DFT results

## Cs3BrI2 (space group Cmmm), (100) surface, 6.3 Å film
PBEsol results
surface energy: 0.12 J/m2

## tungsten diphosphide(010) slab (space group Cmc2_1), 11.1 Å film
PBEsol results
surface energy: 1.70 J/m2

## Co2MoTa(110) slab (space group Pmmm), 4.3 Å film
PBE results
remark: doubtful: it includes the strain energy of another functional's geometry
surface energy: 2.53 J/m2

## Mo2TaW(110) slab (space group Fm-3m), 6.7 Å film
PBE results
remark: doubtful: it includes the strain energy of another functional's geometry
surface energy: 3.10 J/m2